* Ru in place of one Cu atom 2.5 Å below the Cu(110) surface: rev-vdW-DF2 h_Ru above the clean-surface top atomic plane -2.44 Å, Δr(Ru) relative to the lattice site 0.03 Å, shortest Ru–Cu distance 2.49 Å, Bader net atomic charge Q(Ru) -0.20 e, maximum host-atom displacement 0.05 Å